DFT results

## Ba5InAl5 (P-6m2)
r2SCAN results
magnetic polarization J: 0.028 T
Fermi-level spin polarization: -11 %

## CuB2S4O16 (P-1)
r2SCAN results
magnetic polarization J: 0.042 T

## CaCo2In3 (Cmcm)
r2SCAN results
magnetic polarization J: 0.29 T
Fermi-level spin polarization: -2 %

## Rb2Np(PO4)2 (P-3)
r2SCAN+U results
magnetic polarization J: 0.15 T

## Sr8Au2N (C2/m)
r2SCAN+rVV10 results
magnetic polarization J: 0.023 T
Fermi-level spin polarization: -9 %

## Co8Sn (I4/mmm)
r2SCAN results
magnetic polarization J: 1.55 T
Fermi-level spin polarization: -50 %

## Y4GeAs2 (I-42d)
r2SCAN results
magnetic polarization J: 0.13 T
Fermi-level spin polarization: 48 %

## TlAg3MnSe4 (P-43m)
r2SCAN+rVV10 results
magnetic polarization J: 0.14 T
Fermi-level spin polarization: 98 %

## Mg30CoMnO32 (P4/mmm)
r2SCAN+U results
magnetic polarization J: 0.039 T

## La13Gd3O24 (P1)
r2SCAN results
magnetic polarization J: 0.11 T

## Mn4O7F (C2)
r2SCAN+U results
magnetic polarization J: 1.32 T
Fermi-level spin polarization: 100 %

## Y2NiPt2 (Immm)
r2SCAN results
magnetic polarization J: 0.048 T
Fermi-level spin polarization: -6 %

## EuAgP4O12 (P21/c)
r2SCAN results
magnetic polarization J: 0.30 T

## FeCoPt2 (P4/mmm)
r2SCAN results
magnetic polarization J: 1.27 T
Fermi-level spin polarization: -34 %

## PuBr4 (C2/m)
r2SCAN+rVV10 results
magnetic polarization J: 0.28 T

## Li3NpAs2 (P-3m1)
r2SCAN results
magnetic polarization J: 0.43 T
Fermi-level spin polarization: 100 %

## Sr4NiRh3O12 (Im-3m)
r2SCAN+U results
magnetic polarization J: 0.39 T
Fermi-level spin polarization: -64 %

## TiMnFeGe (F-43m)
r2SCAN results
magnetic polarization J: 1.01 T
Fermi-level spin polarization: -22 %

## Ba4Sr2La2Co4O15 (Cc)
r2SCAN+U results
magnetic polarization J: 0.23 T

## Rb3LiCa2F9 (P-3m1)
r2SCAN results
magnetic polarization J: 0.048 T
Fermi-level spin polarization: -100 %

## Eu(TeO3)Br (Pnma)
r2SCAN results
magnetic polarization J: 0.55 T

## MgVF6 (C2/m)
r2SCAN+U results
magnetic polarization J: 0.11 T

## TaNb2VTe8 (R3m)
r2SCAN+rVV10 results
magnetic polarization J: 0.13 T
Fermi-level spin polarization: -12 %

## Sr3Ca2Bi3 (P63/mcm)
r2SCAN+rVV10 results
magnetic polarization J: 0.041 T
Fermi-level spin polarization: 27 %